3C-SiC (space group F-43m) doped with 1.5×10²¹ cm⁻³ S occupying 3.12% of the C sites, periodic array of neutral dopants, at the undoped r2SCAN lattice, no spin-orbit coupling
functional: LAK on r2SCAN geometries
remark: the same calculation in HSE06 missed its lab check; the mass is rough, as the band is strongly mixed
electron conductivity effective mass: 0.417 m₀
unscreened plasma frequency: 3.16 eV

ZnO (P63mc) with V on 6.25% of the Zn sites (2.6×10²¹ cm⁻³), periodic array of neutral dopants, at the undoped r2SCAN lattice, no spin-orbit coupling
functional: LAK on r2SCAN geometries
remark: the same calculation in HSE06 missed its lab check; the mass is rough, as the band is strongly mixed
electron conductivity effective mass: 0.659 m₀
unscreened plasma frequency: 2.35 eV

cubic BN (F-43m) with S on 6.25% of the N sites (5.3×10²¹ cm⁻³), periodic array of neutral dopants, at the undoped r2SCAN lattice, no spin-orbit coupling
functional: LAK on r2SCAN geometries
remark: the same calculation in HSE06 missed its lab check
electron conductivity effective mass: 0.523 m₀
unscreened plasma frequency: 3.75 eV